DFT results

[r2SCAN+rVV10] CsRb3I4 [Cmmm]: distance to the next valence band = 0.00 eV
[r2SCAN+rVV10] Bi₂Cs₃Br₉ perovskite: distance to the next valence band = 0.52 eV
[DFT (r2SCAN)] Y₅O₁₀Te₂Br₃ [C2/m]: distance to the next valence band = 0.00 eV
[DFT (r2SCAN)] β-Si₃N₄ [P6₃/m]: distance to the next valence band = 0.52 eV
[DFT (r2SCAN)] Li₄NCl [R3̄m]: distance to the next valence band = 0.00 eV
[DFT (r2SCAN)] KOCN [R3m]: distance to the next valence band = 0.00 eV
[r2SCAN+rVV10] BiRbS₂ [R3m]: distance to the next valence band = 0.64 eV
[r2SCAN+rVV10] C6H12N2O4 [P21]: distance to the next valence band = 0.00 eV
[r2SCAN+rVV10] C₈H₁₂HgN₂S₂ [C2/c]: distance to the next valence band = 0.16 eV
[r2SCAN+rVV10] CuPmCaSe₃ [P2₁/m]: distance to the next valence band = 0.18 eV
[r2SCAN+rVV10] C16H12CdN10S2 [P-1]: distance to the next valence band = 0.09 eV
[DFT (r2SCAN)] Y3Bi5O12 [I-43m]: distance to the next valence band = 0.00 eV
[DFT (r2SCAN)] MoU₂K₂O₁₀ [P2₁/c]: distance to the next valence band = 0.00 eV
[r2SCAN+rVV10] ScHgCsBr₆ [P312]: distance to the next valence band = 0.00 eV
[DFT (r2SCAN)] VThO₄F [C2/m]: distance to the next valence band = 0.20 eV
[DFT (r2SCAN)] TaAlSrO₅ [C2/c]: distance to the next valence band = 0.09 eV